- monoclinic Sn₃Ge₄Si₅ (space group Pm, monoclinic), As_Ge (next to 2 Ge and 2 Si), 1 in every 8 substituted: MS-PBEl DOS within ~0.4 eV of E_F 0.134 states/eV per atom
- tetragonal Li₂CaZrAs₄ (space group P4mm, tetragonal): rev-vdW-DF2 DOS within ~0.4 eV of E_F 0.274 states/eV per atom
- tetragonal LaCeNi₂Bi₂ (space group P4̄m2, tetragonal): PBEsol+SOC DOS within ~0.4 eV of E_F 1.360 states/eV per atom, maximum local spin moment 0.639 μ_B, largest absolute orbital contribution to an atom's magnetic moment 0.641 μ_B, ΔE_mix vs. F4̄3m LaNiBi and F4̄3m CeNiBi 5.972 meV per atom
- trigonal YbRh₆P₄ (space group P3, trigonal), S_P (9-fold site), 1 in every 12 substituted: DFT (r2SCAN) (remark: doubtful) DOS within ~0.4 eV of E_F 1.686 states/eV per atom
- tetragonal HfZr₁₂Al₃ (space group P4/mmm, tetragonal), V_Zr× (site 2 of 5), supercell of 32 atoms: rMS-RPBEl DOS within ~0.4 eV of E_F 1.065 states/eV per atom
- Ag25Ge2 (space group R-3m), far pair: DFT (PBEsol) (remark: doubtful) DOS within ~0.4 eV of E_F 0.235 states/eV per atom, pair association energy (negative favors association) -0.054 eV
- hexagonal IrAl₃ (space group P6₃/mmc, hexagonal), Li_Ir, 12.5% Li substitution: HSEsol DOS within ~0.4 eV of E_F 0.199 states/eV per atom
- monoclinic CaY₂Cu₂Al₇ (space group C2/m, monoclinic): DFT (r2SCAN) DOS within ~0.4 eV of E_F 0.373 states/eV per atom
- TiIr2RhAl4 (space group R-3m): r2SCAN+D3(BJ) (remark: not the ground state) DOS within ~0.4 eV of E_F 0.443 states/eV per atom, electron spin polarization in an energy window around E_F 58.46 %, maximum local spin moment 1.173 μ_B
- tetragonal Fe₃Pt₂Ni₃ (space group P4mm, tetragonal): r2SCAN+rVV10 DOS within ~0.4 eV of E_F 0.698 states/eV per atom, electron spin polarization in an energy window around E_F -60.76 %, maximum local spin moment 3.263 μ_B
- hexagonal HfNi₃Ge₂ (space group P6₃/mmc, hexagonal), Hf_Ni× (14-fold site), supercell of 36 atoms: BEEF-vdW DOS within ~0.4 eV of E_F 0.589 states/eV per atom
- tetragonal WTi₃C₄ (space group I4/mmm, tetragonal), substitutional vanadium impurity at the W site, 1 in every 4 substituted: hybrid DFT (HSE06) DOS within ~0.4 eV of E_F 0.244 states/eV per atom
- hexagonal Ti₃C₂As (space group P6₃/mmc, hexagonal), V_Ti× (6-fold site), supercell of 48 atoms: DFT (PBEsol) DOS within ~0.4 eV of E_F 0.413 states/eV per atom
- tetragonal MgNbPd₆ (space group P4/mmm, tetragonal), V_Pd× (next to 4 Mg and 8 Pd), supercell of 32 atoms: r2SCAN+SOC DOS within ~0.4 eV of E_F 0.432 states/eV per atom
- trigonal HfRhP (space group P31m, trigonal), Rh_P× (next to 3 Hf and 6 Rh), supercell of 27 atoms: v2-sregTM DOS within ~0.4 eV of E_F 0.560 states/eV per atom
- monoclinic Ti₈C₃N₂ (space group C2/m, monoclinic), V_C× (site 1 of 2), supercell of 26 atoms: DFT (r2SCAN) DOS within ~0.4 eV of E_F 0.593 states/eV per atom